compound & space group & system & method & density of states within about 0.2 eV of the Fermi level [states/eV per atom] \\
\hline
Zn2In3 & P4/mbm & (100) surface, 14.4 Å film & DFT (PBEsol) & 0.395 \\